Formula & Symmetry & System & Theory & Remark & Result \\
\hline
cubic C & Fd$\bar{3}$m & stretched equally in all directions within (100), thickness unconstrained & r²SCAN & - & volume change (at 12% biaxial strain) 22.5 %; volume change (at 14% biaxial strain) 26.4 %; volume change (at 16% biaxial strain) 30.4 %; volume change (at 18% biaxial strain) 34.4 %; volume change (at 20% biaxial strain) 38.4 %; volume change (at 22% biaxial strain) 42.2 % \\
MoSi2 & I4/mmm & C11b structure, in tension along [111], other stresses relaxed & r²SCAN & past the first instability in r2SCAN & volume change (at 18.8% tensile strain) 13.6 %; volume change (at 20% tensile strain) 14.5 % \\
CaF2 & Fm-3m & fluorite-type structure, in shear on (001) along [100], other stresses relaxed & r²SCAN & - & volume change (at 1.4% shear strain) 0.0 %; volume change (at 3.5% shear strain) 0.1 %; volume change (at 7% shear strain) 0.2 %; volume change (at 10.5% shear strain) 0.5 %; volume change (at 14% shear strain) 0.8 %; volume change (at 17.5% shear strain) 1.2 % \\
aluminum nitride AlN & P6$_3$mc & ordered alloy with Ga substituting for 1 of 6 Al atoms, B4 parent lattice, cell formula Al$_5$GaN$_6$, cell symmetry P31m, total charge 0, tensile axis [0001], uniaxial stress conditions & r²SCAN & - & volume change (at 15% tensile strain) 12.1 %; volume change (at 16.2% tensile strain) 13.5 %; volume change (at 17.5% tensile strain) 15.4 % \\
RuAl & Pm-3m & in hydrostatic tension & r²SCAN & run without spin, though a magnetic state lies lower at the highest stress & volume change (at 0.8% mean linear strain) 2.4 %; volume change (at 2% mean linear strain) 6.1 %; volume change (at 4% mean linear strain) 12.5 %; volume change (at 6% mean linear strain) 19.1 %; volume change (at 8% mean linear strain) 26.0 %; volume change (at 10% mean linear strain) 33.1 % \\
Si3N4 & P63/m & β-Si3N4-type structure, in tension along [2-1-13], other stresses relaxed & r²SCAN & - & volume change (at 1% tensile strain) 0.4 %; volume change (at 2.5% tensile strain) 1.0 %; volume change (at 5% tensile strain) 2.0 %; volume change (at 7.5% tensile strain) 3.0 %; volume change (at 10% tensile strain) 3.9 %; volume change (at 12.5% tensile strain) 4.6 % \\
cubic Al & Fm$\bar{3}$m & stretched equally in all directions within (111), thickness unconstrained & r²SCAN & - & volume change (at 0.8% biaxial strain) 1.0 %; volume change (at 2% biaxial strain) 2.4 %; volume change (at 4% biaxial strain) 4.9 %; volume change (at 6% biaxial strain) 7.4 %; volume change (at 8% biaxial strain) 9.8 %; volume change (at 10% biaxial strain) 12.2 % \\
Si & Fd-3m & under a constant hydrostatic tension of 2 GPa, in tension along [111], other stresses relaxed, stress and strain counted from the hydrostatic state & r²SCAN & - & volume change (at 1% tensile strain) 0.7 %; volume change (at 2.5% tensile strain) 1.8 %; volume change (at 5% tensile strain) 3.6 %; volume change (at 7.5% tensile strain) 5.6 %; volume change (at 10% tensile strain) 7.7 %; volume change (at 12.5% tensile strain) 9.9 % \\
Mo & Im-3m & in tension along [110], other stresses relaxed & r²SCAN & past the first instability in r2SCAN & volume change (at 37.5% tensile strain) 21.8 % \\
cubic titanium nitride TiN & Fm$\bar{3}$m & tensile loading in the [110] direction, uniaxial stress state & r²SCAN & - & volume change (at 1% tensile strain) 0.5 %; volume change (at 2.5% tensile strain) 1.4 %; volume change (at 5% tensile strain) 2.7 %; volume change (at 7.5% tensile strain) 4.1 %; volume change (at 10% tensile strain) 5.4 %; volume change (at 12.5% tensile strain) 6.8 % \\
Ge & Fd-3m & in uniaxial strain normal to (111), lateral lattice held & r²SCAN & - & volume change (at 18% tensile strain) 18.0 %; volume change (at 19.5% tensile strain) 19.5 %; volume change (at 21% tensile strain) 21.0 % \\
cubic NiAl intermetallic & Pm$\bar{3}$m & under (110)[001] shear, all other stress components relaxed & r²SCAN & - & volume change (at 1.4% shear strain) 0.0 %; volume change (at 3.5% shear strain) 0.1 %; volume change (at 7% shear strain) 0.4 %; volume change (at 10.5% shear strain) 0.9 %; volume change (at 14% shear strain) 1.5 %; volume change (at 17.5% shear strain) 2.3 % \\
cubic magnesium oxide MgO & Fm$\bar{3}$m & tensile loading in the [111] direction, uniaxial stress state & r²SCAN & past the first instability in r2SCAN & volume change (at 17.5% tensile strain) 16.0 %; volume change (at 20% tensile strain) 19.1 %; volume change (at 22.5% tensile strain) 22.2 %; volume change (at 25% tensile strain) 25.3 %; volume change (at 27.5% tensile strain) 28.6 %; volume change (at 30% tensile strain) 32.1 % \\
gallium arsenide GaAs & F$\bar{4}$3m & ordered alloy with Al substituting for 1 of 8 Ga atoms, Ga$_7$AlAs$_8$ (F$\bar{4}$3m), uncharged cell, stretched in the [111] direction with all other strains free to relax & r²SCAN & - & volume change (at 15% tensile strain) 11.8 %; volume change (at 17.5% tensile strain) 14.3 % \\
cubic W & Im$\bar{3}$m & (112)[$\bar{1}$$\bar{1}$1] shear with a fixed superimposed hydrostatic pressure of 8 GPa, other stresses relaxed to their hydrostatic values, stress and strain in excess of the hydrostatic preload & r²SCAN & - & volume change (at 1.4% shear strain) 0.0 %; volume change (at 3.5% shear strain) 0.0 %; volume change (at 7% shear strain) 0.2 %; volume change (at 10.5% shear strain) 0.4 %; volume change (at 14% shear strain) 0.7 %; volume change (at 17.5% shear strain) 1.0 % \\
Al2O3 & R-3c & corundum-type structure, in uniaxial strain normal to (11-20), lateral lattice held & r²SCAN & - & volume change (at 1.2% tensile strain) 1.2 %; volume change (at 3% tensile strain) 3.0 %; volume change (at 6% tensile strain) 6.0 %; volume change (at 9% tensile strain) 9.0 %; volume change (at 12% tensile strain) 12.0 % \\